Calculated properties

CuAl5S8 in F-43m, neutral S vacancy (next to 3 Al and 1 Cu), 28-atom cell, from the pure elements | DFT (PBE) | defect formation energy 3.73 eV